DFT results

Formula	Space group	System	Method	Remark	Result
yttrium(III) telluride	R-3m	V(Y) defect, growth conditions most conducive to defect formation	r2SCAN+rVV10 with HSE06 band edges	further charges may be stable	defect formation energy at mid-gap 2.00 eV
Cs2Rb3Br5	C2/m	O on Br's site, site 4i at 0.21 0 0.3, in the growth that favours it most	r2SCAN+rVV10 with HSE06 band edges	-	defect formation energy at mid-gap 0.79 eV
garnet-type Ca3Zn3Te2O12	-	Zn(Ca) defect	DD-RSH-CAM	-	ε(2+/+) − Ev 1.10 eV; Ec − ε(2+/+) 4.92 eV; ε(+/0) − Ev 1.71 eV; Ec − ε(+/0) 4.30 eV
CsDyS4	P4/nbm	O on S's site, in the growth that favours it most	r2SCAN+rVV10 with HSE06 band edges	further charges may be stable	defect formation energy at mid-gap 1.67 eV
Sr2Mn2O5	Pbam	(010) surface, ending in half a plane of O over O and Mn, from the bulk band edges	r2SCAN+U	-	EA 3.7 eV
diamond-cubic carbon	-	vacancy-mediated Ge diffusion on the C sublattice, -2 charge state	RPA+ on r2SCAN's orbitals	r2SCAN's own value at that k-point differs by 0.54 eV from that with the cell's usual sampling, so the defect's levels disperse or its state differs; this method missed its lab check	E_mig for diffusion in three dimensions 8.39 eV
Li4WO5	P-1	W(i) defect	HSE06	-	ε(6+/5+) − Ev 2.43 eV; Ec − ε(6+/5+) 2.63 eV; ε(5+/4+) − Ev 2.63 eV; Ec − ε(5+/4+) 2.43 eV; ε(4+/3+) − Ev 3.07 eV; Ec − ε(4+/3+) 1.98 eV
Sr3Ga2P4	C2/c	Ga(P) defect, 8f (0.12, 0.32, 0.02)	r2SCAN with HSE06 band edges	-	no. of unpaired electrons for defect charge +2 0.00; no. of unpaired electrons for defect charge -1 1; no. of unpaired electrons for defect charge -2 0.00